Simulation summary

crystal, symmetry, theory, ΔEf [eV per atom]
Hf2MnIr, #225, r2SCAN, -0.61
Ba6Ag2P, #14, r2SCAN, -0.41
Y2Pd4In3, #64, r2SCAN, -0.77
Sr2RhGa7, #115, r2SCAN, -0.51